Computed values

r2SCAN+U predicts that a statistically disordered mixed crystal of CaCo$_x$Mg$_{1-x}$Si$_2$O$_6$ (x = 0.75) in #15 has a formation energy per atom of -2.98 eV atom⁻¹.

DFT (r2SCAN) gives triclinic Pb$_2$UO$_{10}$P$_2$ in #2 a formation energy per atom of -2.48 eV atom⁻¹.

DFT (r2SCAN) gives weberite-type TaGd$_3$O$_7$ in #20 a formation energy per atom of -3.63 eV atom⁻¹.

DFT (r2SCAN) predicts that double perovskite MoFeSr$_2$O$_6$ in #87 has a formation energy per atom of -2.60 eV atom⁻¹.